Computed values

At the DFT (r2SCAN) level, F in an interstitial site at the Ti(0001)/B20 CoSi(001) coincidence interface (interfacial solute density of one atom per 1.15 nm², 6:15 surface cells in coincidence at 0°, titanium layer strained by 3.4% and -0.5%) (remark: not checked against measurements; an idealized interface, with no sites tried inside the Ti; the partner has distorted; r2SCAN probably overstates its magnetism; a lower, rearranged form isn't counted; may not be fully relaxed; the host has moments that may be an artifact; the interface was relaxed in a higher electronic state; the conductor would break within itself first) shows a free-surface segregation energy from an interstitial site in bulk CoSi (negative if bound) (solute on the CoSi fracture surface) of -6.45 eV.